Relaxed structures from a DFT study of these cases:
- bulk polar (Pca21) ZrO2; stress-free
- bulk hcp Ru; stress-free
- a shorted capacitor of polar (Pca21) ZrO2 (111) between Ru(0001) electrodes; 6 cation planes thick, hcp Ru strained to fit the film, abrupt single-domain model

They can include metastable forms, forms that only their symmetry keeps from distorting, and reference structures, such as a clean host or a free molecule. Many lattices were held, and may come from another functional. Learned potentials proposed many of the starting structures, and made any amorphous part.

A periodic stack of film and electrode (2 N, 46 O, 42 Ru and 24 Zr atoms), relaxed in r2SCAN+rVV10 with its third lattice vector free:
114
Lattice="-3.5037 6.2559 0 -7.3049 0 0 2.7915 -1.3273 30.7325" pbc="T T T"
Zr -8.992 3.242 0.128
O -3.568 2.014 0.483
O -9.067 5.449 0.928
O -6.942 2.93 0.957
O -0.651 0.428 1.716
O -4.612 3.808 1.916
O -3.348 0.019 2.075
O -1.86 3.238 2.25
Zr -3.575 2.077 2.748
O -5.511 1.186 2.822
Zr -7.317 2.125 2.881
Zr -8.711 5.316 2.98
Zr -5.189 5.381 3.073
O -6.993 4.141 3.504
O -1.752 1.25 3.829
O -3.219 5.126 3.893
O -4.12 2.577 4.652
O -8.116 5.883 4.969
O -6.874 2.153 5.093
O -5.369 5.371 5.221
O -1.716 3.324 5.74
Zr -7.049 4.183 5.751
Zr -3.518 4.26 5.846
Zr -1.416 1.188 5.921
Zr -5.185 1.266 6.024
O 0.307 0.015 6.465
O -5.231 3.377 6.792
O -3.218 1.012 6.858
O -7.612 4.684 7.647
O -0.821 1.758 7.925
O -3.063 4.28 8.051
O -5.37 1.242 8.171
Zr 0.253 0.058 8.708
O -5.217 5.45 8.692
Zr -3.517 0.132 8.809
Zr -4.915 3.319 8.888
Zr -1.38 3.392 8.994
O -3.203 2.143 9.437
O -6.714 3.126 9.826
O -8.74 5.515 9.765
O -0.323 0.563 10.611
O -4.321 3.894 10.875
O -3.053 0.141 11.006
O -1.559 3.368 11.134
O -5.212 1.322 11.682
Zr -3.251 2.182 11.663
Zr -7.036 2.25 11.766
Zr -8.404 5.446 11.861
Zr -4.871 5.51 11.967
O -6.685 4.254 12.418
O -1.483 1.408 12.75
O -2.892 5.26 12.768
O -3.851 2.755 13.552
O -4.213 -0.219 13.836
O -6.613 2.255 13.941
O -5.048 5.501 14.118
Zr -6.743 4.308 14.656
Zr -1.007 1.28 14.831
Zr -3.297 4.338 14.783
Zr -4.888 1.375 14.864
O -1.361 3.549 14.866
O 0.68 0.052 15.256
N -2.973 1.533 16.046
N -5.128 3.476 15.997
Ru -3.56 3.104 17.326
Ru -8.235 4.036 17.332
Ru 0.572 -0.341 17.354
Ru -4.083 0.409 17.364
Ru -6.207 2.289 17.357
Ru -5.568 4.916 17.394
Ru -1.521 1.353 17.457
Ru -1.005 -0.153 19.441
Ru -5.679 0.758 19.42
Ru -0.44 2.541 19.448
Ru -2.485 4.309 19.407
Ru -7.167 5.189 19.427
Ru -3.087 1.623 19.536
Ru -5.118 3.423 19.498
Ru 0.55 -0.443 21.529
Ru -1.49 1.341 21.529
Ru -3.545 3.153 21.542
Ru -4.154 0.428 21.559
Ru -6.199 2.233 21.552
Ru -0.935 4.033 21.558
Ru -5.605 4.923 21.566
Ru -1.008 -0.159 23.652
Ru -5.726 0.734 23.671
Ru -3.067 1.628 23.668
Ru -0.441 2.528 23.673
Ru -5.114 3.399 23.683
Ru -2.472 4.315 23.687
Ru -7.172 5.195 23.668
Ru -4.151 0.451 25.748
Ru -5.579 4.915 25.75
Ru 0.524 -0.459 25.813
Ru -1.509 1.34 25.751
Ru -6.215 2.213 25.8
Ru -3.528 3.114 25.776
Ru -0.928 4.023 25.838
Ru -5.087 3.385 27.749
Ru -3.556 -0.961 27.78
Ru -1.02 -0.19 27.774
Ru -5.699 0.67 27.81
Ru -3.045 1.622 27.753
Ru -0.487 2.514 27.86
Ru -2.557 4.275 27.892
O -5.068 3.161 29.718
O -2.872 -0.253 29.861
O 1.707 0.301 29.853
O -0.529 2.88 29.964
O -2.714 4.041 30.262
Zr -2.433 1.876 30.595
Zr -4.586 4.924 30.647
Zr -0.753 4.894 30.584

A periodic stack of film and electrode (2 N, 46 O, 42 Ru and 24 Zr atoms), relaxed in r2SCAN+rVV10 with its third lattice vector free:
114
Lattice="-3.5037 6.2559 0 -7.3049 0 0 -0.1416 -2.2376 30.7682" pbc="T T T"
Zr -5.254 3.146 0.038
Zr -9.009 3.186 0.045
Zr -7.412 6.224 0.022
O -3.457 1.953 0.507
O -9.081 5.276 0.847
O -7.114 2.894 0.899
O -0.691 0.375 1.734
O -4.705 3.649 2.006
O -3.452 -0.024 2.17
O -1.93 3.179 2.258
O -5.597 1.118 2.75
Zr -3.603 2.002 2.819
Zr -7.397 2.071 2.91
Zr -8.799 5.242 2.994
Zr -5.263 5.318 3.086
O -7.064 4.076 3.498
O -1.798 1.172 3.847
O -3.305 5.042 3.893
O -4.19 2.475 4.688
O -8.21 5.808 4.961
O -6.94 2.079 5.088
O -5.448 5.291 5.218
O -9.099 3.247 5.724
Zr -7.132 4.108 5.769
Zr -3.601 4.181 5.875
Zr -1.494 1.114 5.959
Zr -5.269 1.182 6.062
O -7.076 -0.062 6.47
O -5.32 3.296 6.801
O -3.301 0.927 6.865
O -7.709 4.613 7.648
O -8.187 1.703 7.918
O -3.142 4.195 8.043
O -5.45 1.161 8.196
O -5.301 5.385 8.648
Zr -7.143 -0.025 8.737
Zr -3.61 0.045 8.841
Zr -4.998 3.251 8.911
Zr -8.771 3.318 9.024
O -3.268 2.061 9.436
O -6.799 3.076 9.84
O -8.84 5.42 9.778
O -7.74 0.508 10.602
O -4.349 3.883 10.822
O -3.143 0.03 11.002
O -8.938 3.304 11.172
O -5.299 1.244 11.617
Zr -3.336 2.103 11.657
Zr -7.119 2.161 11.79
Zr -8.476 5.358 11.891
Zr -1.451 -0.83 12.02
O -6.717 4.175 12.436
O -1.576 1.293 12.735
O -10.29 5.31 12.825
O -4.03 2.799 13.399
O -4.257 -0.241 13.807
O -6.704 2.131 13.942
O -1.613 -0.78 14.22
O -8.748 3.496 14.443
Zr -6.843 4.231 14.67
Zr -8.449 1.253 14.825
Zr -3.319 4.237 14.756
Zr -4.989 1.308 14.863
O -6.655 0.054 15.439
O -3.042 1.66 15.499
O -5.118 3.352 15.566
Ru -6.002 0.357 17.482
Ru -3.189 1.34 17.529
Ru -1.221 -0.455 17.595
Ru -7.951 2.29 17.578
Ru -5.315 3.186 17.582
Ru -9.931 4.022 17.634
Ru -7.39 4.905 17.559
Ru -4.837 1.608 19.546
Ru -5.407 -1.049 19.623
Ru -2.784 -0.171 19.598
Ru -7.457 0.736 19.609
Ru -9.494 2.501 19.628
Ru -6.883 3.427 19.622
Ru -4.231 4.302 19.625
Ru -3.85 -1.345 21.713
Ru -1.231 -0.456 21.697
Ru -5.895 0.452 21.702
Ru -3.291 1.325 21.695
Ru -7.938 2.223 21.706
Ru -5.306 3.101 21.709
Ru -9.989 4.009 21.719
Ru -5.404 -1.057 23.826
Ru -2.799 -0.182 23.819
Ru -7.443 0.72 23.841
Ru -4.826 1.599 23.844
Ru -9.515 2.508 23.827
Ru -6.885 3.398 23.821
Ru -4.246 4.29 23.835
Ru -1.223 -0.439 25.881
Ru -3.277 1.308 25.932
Ru -7.941 2.211 25.915
Ru -5.316 3.102 25.924
Ru -9.984 4.026 25.923
Ru -3.861 -1.364 25.954
Ru -5.912 0.46 26.003
Ru -0.756 -1.945 27.907
Ru -5.425 -1.035 28.02
Ru -2.758 -0.24 27.996
Ru -4.696 1.663 28.012
Ru -9.538 2.537 27.958
Ru -6.878 3.364 27.967
Ru -7.477 0.706 28.116
N -8.036 2.287 29.289
N -1.262 -0.628 29.401
O -3.639 1.958 30.002
O -5.775 -1.105 30.152
Zr -3.743 3.941 30.63
O -5.761 3.035 30.737
